| formula | system | method | remark | result |
|---|---|---|---|---|
| gaseous SiH3NSiH2 | - | ωB97M-V//ωB97X-D3(BJ) | not checked against measurements | EA_ad 0.96 eV |
| gaseous WBr | name: tungsten monobromide | PBE0-D3(BJ)//ωB97X-D3(BJ) | not checked against measurements; includes a large, rough spin-orbit shift; a ground state's spin is unsure | EA_ad 1.40 eV; anion vertical electron detachment energy (VEDE) 1.47 eV |
| gaseous TiCl2(OSiH3) | name: dichloro(siloxo)titanium | ωB97M-V//ωB97X-D3(BJ) | not checked against measurements | EA_ad 1.75 eV |
| gaseous GaH(SMe) | name: hydrido(methanethiolato)gallium | ωB97M-V//ωB97X-D3(BJ) | not checked against measurements | EA_ad 1.75 eV |
| gaseous BH3(thf) | name: trihydrido(tetrahydrofuran)boron | r²SCAN-D4//ωB97X-D3(BJ) | not checked against measurements; the ion is at best metastable; a dipole-bound anion wouldn't show in this basis | EA_ad (anion is a loosely bound fragment complex) -0.29 eV |
| gaseous TiCpH | name: (cyclopentadienyl)hydridotitanium | r²SCAN-D4//ωB97X-D3(BJ) | not checked against measurements; a ground state's spin is unsure; more diffuse functions might bind the anion more | EA_ad 0.50 eV; anion vertical electron detachment energy (VEDE) 0.52 eV |
| gaseous SiH3(iPr-amd) | name: (N,N'-diisopropylacetamidinato)silane | PBE0-D3(BJ)//ωB97X-D3(BJ) | not checked against measurements; the ion is at best metastable; a dipole-bound anion wouldn't show in this basis | EA_ad -0.62 eV |
| gaseous Ta(SiH3)Cl3 | name: trichloro(silyl)tantalum | ωB97M-V//ωB97X-D3(BJ) | not checked against measurements | EA_ad 2.11 eV |